Simulation summary

- Si$_{3}$Ge$_{2}$Sn [P3m1]: revPBE (remark: doubtful: it includes the strain energy of another functional's geometry) formation energy 0.12 eV/atom
- ordered Zn$_{0.25}$Cd$_{0.75}$Ge$_{0.5}$Si$_{0.5}$O$_{3}$ [P1]: GGA-PBEsol computed band gap 1.99 eV
- AlCo [P$\bar{6}$m2], cobalt-site ruthenium, 1 of 18 replaced: GGA-PBEsol lattice constant a 2.715 Å, lattice constant c 3.757 Å, mean distance from the doped site to its 12 nearest neighbours 2.607 Å, change in volume per atom 0.895 %
- RhCo [Amm2], (010) surface, 7.4 Å film: GGA-PBE density of states at the Fermi level 1.567 states/eV per atom, spin polarisation near the Fermi level -32.55 %, largest spin moment on one atom 1.982 μB